Task: estimate the GGA-PBEsol result for Pd(Au) (q = 0) (site 2 of 3) in PdAu3 (space group Pmm2, orthorhombic) (calculated in a cell of 32 atoms).
Answer: density of states within about 0.4 eV of the Fermi level 0.411 states/eV per atom

Task: estimate the r²SCAN+SOC result for Sn(Sb) in La2YSb2 (space group P4/mbm, tetragonal) (1-in-16 replacement).
Answer: density of states within about 0.4 eV of the Fermi level 0.809 states/eV per atom